Simulation summary

We ran CCSD(T)//ωB97X-D3(BJ) on the gas-phase dissociative electron attachment e⁻ + AsH(NHMe)2 → As(NHMe)2⁻ + H (remark: not checked against measurements) and found that its thermochemical threshold Eth(0 K) is 2.10 eV.
When the gas-phase dissociative ionization e⁻ + Hf(OMe)4 → Hf(OMe)3⁺ + OCH3 + 2 e⁻ is calculated with B2GP-PLYP-D3(BJ)//ωB97X-D3(BJ) (remark: not checked against measurements), the thermochemical threshold Eth(0 K) is 11.06 eV.
We ran PBE0-D3(BJ)//ωB97X-D3(BJ) on the gas-phase dissociative ionization e⁻ + Au(NH3) → Au + NH3⁺ + 2 e⁻ (remark: not checked against measurements) and found that its thermochemical threshold Eth(0 K) is 10.55 eV.
We ran B2GP-PLYP-D3(BJ)//ωB97X-D3(BJ) on the gas-phase dissociative ionization e⁻ + Sc(MeCp)2 → Sc(MeCp)⁺ + MeCp + 2 e⁻ (remark: not checked against measurements) and found that its thermochemical threshold Eth(0 K) is 9.98 eV.
When the I-loss channel forming GaF₂⁻ in DEA to gaseous GaF₂I is calculated with B2GP-PLYP-D3(BJ)//ωB97X-D3(BJ) (remark: not checked against measurements), the thermochemical threshold Eth(0 K) is 0.13 eV.
When the gas-phase DEA reaction e⁻ + RhBr → Rh + Br⁻ is calculated with r²SCAN-D4//ωB97X-D3(BJ) (remark: not checked against measurements; a ground state's spin is unsure; an atom's spin-orbit lowering may be too small), the thermochemical threshold Eth(0 K) is -0.18 eV.
When the gas-phase dissociative ionization e⁻ + Ge(OH)(Me-amd) → Ge(Me-amd) + OH⁺ + 2 e⁻ (Me-amd: N,N'-dimethylacetamidinato) is calculated with ωB97M-V//ωB97X-D3(BJ) (remark: not checked against measurements), the thermochemical threshold Eth(0 K) is 17.13 eV.
When the gas-phase dissociative ionization e⁻ + ZrEtCl3 → ZrEtCl2⁺ + Cl + 2 e⁻ is calculated with PBE0-D3(BJ)//ωB97X-D3(BJ) (remark: not checked against measurements), the thermochemical threshold Eth(0 K) is 11.78 eV.
When the gas-phase dissociative electron attachment e⁻ + InI → In + I⁻ is calculated with CCSD(T)//ωB97X-D3(BJ) (remark: not checked against measurements), the thermochemical threshold Eth(0 K) is 0.20 eV.
We ran ωB97M-V//ωB97X-D3(BJ) on the gas-phase ion-pair formation e⁻ + SiCl2(OSiMe3) → SiCl(OSiMe3)⁺ + Cl⁻ + e⁻ (remark: not checked against measurements) and found that its thermochemical threshold Eth(0 K) is 7.82 eV.
We ran r²SCAN-D4//ωB97X-D3(BJ) on the gas-phase dissociative electron attachment e⁻ + TiCl4(PH3) → TiCl3(PH3)⁻ + Cl (remark: not checked against measurements) and found that its thermochemical threshold Eth(0 K) is 1.82 eV.
We ran r²SCAN-D4//ωB97X-D3(BJ) on the EI fragmentation Ni(CO)₃(PH₃) + e⁻ → [CO]⁺ + Ni(CO)₂(PH₃) + 2e⁻ (gas phase) (remark: not checked against measurements) and found that its thermochemical threshold Eth(0 K) is 15.34 eV.
When Cl⁻ production by DEA to gas-phase AsH₂Cl with AsH₂ as the neutral fragment is calculated with r²SCAN-D4//ωB97X-D3(BJ) (remark: not checked against measurements), the thermochemical threshold Eth(0 K) is -0.46 eV.
We ran ωB97M-V//ωB97X-D3(BJ) on the gas-phase dissociative electron attachment e⁻ + Si(CH2SiMe3)F3 → Si(CH2SiMe3)F2⁻ + F (remark: not checked against measurements) and found that its thermochemical threshold Eth(0 K) is 5.23 eV.
We ran PBE0-D3(BJ)//ωB97X-D3(BJ) on the gas-phase dissociative electron attachment e⁻ + GaCl3(NHMe2) → GaCl2(NHMe2)⁻ + Cl (remark: not checked against measurements) and found that its thermochemical threshold Eth(0 K) is 2.27 eV.
When the gas-phase dissociative ionization e⁻ + WF2Cl2 → WFCl2 + F⁺ + 2 e⁻ is calculated with ωB97M-V//ωB97X-D3(BJ) (remark: not checked against measurements), the thermochemical threshold Eth(0 K) is 22.46 eV.
When the gas-phase dissociative electron attachment e⁻ + 4-FC6H4NH2 → C6H5FN⁻ (SMILES [NH]c1ccc(F)cc1) + H (parent molecule: 4-fluoroaniline) is calculated with PBE0-D3(BJ)//ωB97X-D3(BJ) (remark: not checked against measurements), the thermochemical threshold Eth(0 K) is 2.21 eV.
We ran ωB97M-V//ωB97X-D3(BJ) on the gas-phase ion-pair formation e⁻ + Zr(OMe)4(NH3) → Zr(OMe)4⁻ + NH3⁺ + e⁻ (remark: not checked against measurements) and found that its thermochemical threshold Eth(0 K) is 11.19 eV.
We ran PBE0-D3(BJ)//ωB97X-D3(BJ) on the gas-phase dissociative ionization e⁻ + PMe2Ph → PMe2 + Ph⁺ + 2 e⁻ (remark: not checked against measurements) and found that its thermochemical threshold Eth(0 K) is 11.71 eV.
We ran ωB97M-V//ωB97X-D3(BJ) on the gas-phase dissociative ionization e⁻ + MoCl4(NMe2) → MoCl4 + NMe2⁺ + 2 e⁻ (remark: not checked against measurements; a ground state's spin is unsure; the ion is taken intact, though it has a lower isomer) and found that its thermochemical threshold Eth(0 K) is 10.46 eV.
When the gas-phase ion-pair formation e⁻ + Rh(OMe)3 → Rh(OMe)2⁻ (rearranged) + OCH3⁺ (rearranged) + e⁻ is calculated with CCSD(T)//ωB97X-D3(BJ) (remark: not checked against measurements), the thermochemical threshold Eth(0 K) is 7.80 eV.
We ran CCSD(T)//ωB97X-D3(BJ) on the gas-phase dissociative ionization e⁻ + RhMe(CO)2 → Rh(CO)2 + CH3⁺ + 2 e⁻ (remark: not checked against measurements) and found that its thermochemical threshold Eth(0 K) is 12.16 eV.
When the gas-phase dissociative ionization e⁻ + CHCl2Br → CHCl2 + Br⁺ + 2 e⁻ is calculated with r²SCAN-D4//ωB97X-D3(BJ), the thermochemical threshold Eth(0 K) is 14.16 eV.
We ran B2GP-PLYP-D3(BJ)//ωB97X-D3(BJ) on the reaction CuCl(N₂)(g) + e⁻ → CuCl⁻(g) + N₂(g) (remark: not checked against measurements) and found that its thermochemical threshold Eth(0 K) is -0.16 eV.